Calculated properties

[DFT-HSE06] rhombohedral AgNaSn2Cl6 [R3] (remark: without LO-TO splitting): highest zone-center phonon = 265 cm-1
[MACE-MPA-0 (machine-learned potential)] trigonal Cd3Zn3S2Te4 [P3m1] (remark: without LO-TO splitting): highest zone-center phonon = 266 cm-1
[PET-OMAD-S (machine-learned potential)] trigonal Cd2HgZnTe4 [P3m1], [0001]–[11-20] shear strain: +6.75% (remark: without LO-TO splitting): highest zone-center phonon = 177 cm-1
[DFT-PBEsol] rhombohedral InAl3P2As2 [R3m] (remark: without LO-TO splitting): highest zone-center phonon = 444 cm-1